Simulation summary

[HSE06] germanium, Sn(Ge)–N(Ge) center, lowest formation energy configuration for each q: change in defect formation energy at -1.5% volumetric strain under hydrostatic deformation, charge state +1, Fermi level at the VBM = -106 meV, change in defect formation energy at +1.5% volumetric strain under hydrostatic deformation, charge state +1, Fermi level at the VBM = 101 meV, E_f(ε) − E_f(0) for charge state q = +1 with EF at the VBM, biaxial strain ε = -2% in the (001) plane, most favorable orientation = -102 meV, E_f(ε) − E_f(0) for charge state q = +1 with EF at the VBM, biaxial strain ε = +2% in the (001) plane, most favorable orientation = 335 meV, ΔE_form (-1% strain, uniaxial stress ∥ [110], q = +1, EF at VBM, most stable orientation) = 18 meV, ΔE_form (+1% strain, uniaxial stress ∥ [110], q = +1, EF at VBM, most stable orientation) = 82 meV